First-principles data

| formula | space group | system | theory | remark | result |
|---|---|---|---|---|---|
| tetragonal MgCuO2 (magnesium copper oxide) | I41/amd | - | PW91 | doubtful: it includes the strain energy of another functional's geometry | formation energy -1.56 eV/atom |
| tetragonal ordered ThSi0.5Ge0.5O4 | I-4m2 | indium incorporated on the germanium sublattice, 1 in every 4 substituted | HSE06+D3(BJ) | - | computed widest gap near the Fermi level 5.736 eV; computed gap between filled and empty levels 0.000 eV; net spin moment of the cell 1 μB; largest spin moment on one atom 0.062 μB |
| rhombohedral InGaZnO4 (indium gallium zinc oxide) | R3m | silicon incorporated on the gallium sublattice, 1 in every 4 substituted | GGA-PBEsol | - | lattice constant a 3.320 Å; lattice constant c 25.66 Å; mean distance from the doped site to its 5 nearest neighbours 1.767 Å; change in volume per atom -0.349 % |
| monoclinic ordered Ga0.125Al0.875P | Pm | - | r2SCAN+D3(BJ) | - | computed widest gap near the Fermi level 2.078 eV; computed gap between filled and empty levels 2.078 eV |
| V2Cl | C222 | (001) surface, 17.2 Å film | GGA-PBE | - | density of states within about 0.2 eV of the Fermi level 1.462 states/eV per atom |
| B2 VMn | - | (110) surface plane, 4.0 Å slab | GGA-PBE | doubtful: it includes the strain energy of another functional's geometry | surface energy 3.21 J/m2 |
| beta′-CuZn | - | (110) surface plane, 6.3 Å slab | LDA | doubtful | density of states within about 0.2 eV of the Fermi level 0.307 states/eV per atom |
| orthorhombic NbWSe4 (niobium tungsten selenide) | Pmma | arsenic incorporated on the selenium sublattice (next to 1 Nb and 2 W), 1 in every 16 substituted | PET-OMat-S (machine-learned potential) | doubtful: it includes the strain energy of another functional's geometry | substitution energy 1.61 eV |
| trigonal PbSi3C3Sn | P3m1 | two-dimensional structure, 2-layer slab | rev-vdW-DF2 | - | cleavage energy 0.53 J/m2 |
| hexagonal W-Al compound WAl5 | P6322 | neutral tungsten vacancy, 48-atom supercell, W-rich conditions | optB88-vdW | doubtful: it includes the strain energy of another functional's geometry | formation energy 2.31 eV |
| Ag-In compound AgIn | - | (100)-oriented slab, with a thickness of about 7 Å, orientation given in the ordered crystal's own axes | GGA-PBE | - | lattice constant a 3.588 Å; lattice constant b 4.964 Å; mean distance to the nearest neighbour 2.960 Å; height between the outermost atoms 5.339 Å |
| monoclinic Hf2ZrS4Se2 | C2/m | - | PBE+D3(BJ) | - | hole mass (harmonic mean over directions) 0.532 m_e |
| HfZrCN | R3m | (11-20) surface, 9.7 Å film | GGA-PBE | doubtful: it includes the strain energy of another functional's geometry | surface energy 3.23 J/m2 |
| monoclinic ZrSn2S6 (zirconium tin sulfide) | C2/m | - | r2SCAN+D3(BJ) | - | mean electron effective mass 0.82 m_e |
| rhombohedral La3LuO6 (lanthanum lutetium oxide) | R-3 | - | PW91 | - | computed band gap 3.88 eV |
| trigonal Pb3SSeTe | P3m1 | - | LDA | - | lattice constant a 4.297 Å; lattice constant c 10.52 Å |
| trigonal Mg2ZnO3 (magnesium zinc oxide) | P-3m1 | antimony incorporated on the magnesium sublattice, in-plane biaxial strain of +1.2%, (0001) orientation (pseudocubic {111}), 1-in-8 substitution | LDA | - | substitution energy 8.02 eV |
| hexagonal ordered TiSe0.5S0.5 | P-6m2 | (11-20) surface plane, 8.2 Å slab | GGA-PBEsol | - | surface energy 1.32 J/m2 |
| BaSrZn2O2S2 | Amm2 | (010) surface, 7.7 Å film | r²SCAN | - | surface energy 0.79 J/m2 |
| L10 NiCu | - | - | LDA | - | computed band gap 0.00 eV |
| tetragonal TlAlF4 (thallium aluminum fluoride) | I4/mcm | silicon incorporated on the aluminum sublattice, 1 in every 4 substituted | mBJ | doubtful | net spin moment of the cell 0.333 μB; largest spin moment on one atom 0.019 μB |
| orthorhombic TiGeSi | Fdd2 | (010) surface plane, 6.5 Å slab | GGA-PBEsol | - | mean distance to the nearest neighbour 2.595 Å; distance between the film's outermost nuclei 4.545 Å; shortest distance between two atoms 2.560 Å |
| RuCuAl2 | Cmme | (110) surface, 8.6 Å film | GGA-PBE | - | computed band gap 0.00 eV |
| tetragonal Ba2TiNbO6 (barium titanium niobium oxide) | P4/mmm | - | GGA-PBE | - | lattice constant a 4.080 Å; lattice constant c 8.162 Å |